Simulation summary

O-vacancy defect near the interface between GeO$_2$ and Ge(001), layer: amorphous GeO$_2$, distance from interface 2: 4.9 Å, bonded atoms: 2 Ge by HSE (remark: one site in one model; one charge is only metastable; this method missed its lab check) -> (0/-2) charge transition level above the a-GeO$_2$ VBM 4.02 eV, conduction band minimum of amorphous GeO$_2$ minus the (0/-2) charge transition level 1.16 eV